Simulation summary

transition-state theory on optB88-vdW//r2SCAN+rVV10 gives tetrakis(dimethylamido)hafnium adsorbed on a full inhibitor layer of butyltrihydroxysilane (bound by Si(nBu)(OH)3 → SiC4H11O3* + ½ H2; 5.1 per nm²) on bare ruthenium(0001) (1.57 nm² periodic slab model) (remark: not checked against measurements; with estimated vibrations) a log10[k_des,mol (s⁻¹)] at 150 °C of 10.0, a log10[k_des,mol (s⁻¹)] at 250 °C of 11.8 and a log10[k_des,mol (s⁻¹)] at 350 °C of 13.0.